- NaLaHf2O6 (space group P4/mmm), at 12 gigapascals: PBE (remark: doubtful) unit cell dimension c 8.146 Å
- NbMoRu2 (space group P4/mmm), -0.75% isotropic strain within the (100) plane: PBEsol unit cell dimension c 7.324 Å, crystallographic density D_x 10.98 g/cm3, average nearest-neighbor distance 2.689 Å, shortest Ru nearest-neighbour distance 2.659 Å, longest Ru–neighbour distance in the first coordination sphere 2.862 Å, lattice strain Δd/d_0 of the (100) planes 0.677 %
- AlN, +0.8% isotropic strain within the (10-10) plane: PBEsol unit cell dimension c 5.024 Å, crystallographic density D_x 3.218 g/cm3, average nearest-neighbor distance 1.895 Å, shortest N nearest-neighbour distance 1.895 Å, longest N–neighbour distance in the first coordination sphere 1.913 Å, lattice strain Δd/d_0 of the (10-10) planes -0.505 %; vs observed: unstrained AlN (hexagonal, P63mc): density = 3.26 g/cm³ (theoretical); unstrained AlN (wurtzite, P63mc): a = 3.11, c = 4.97 Å
- Sr2TiSnO6 (space group P4/mmm), +1% uniaxial deformation along [100]: PBEsol unit cell dimension c 3.986 Å, crystallographic density D_x 5.731 g/cm3, average nearest-neighbor distance 2.130 Å, shortest Sr nearest-neighbour distance 2.803 Å, longest Sr–neighbour distance in the first coordination sphere 2.839 Å, average transverse strain -0.252 %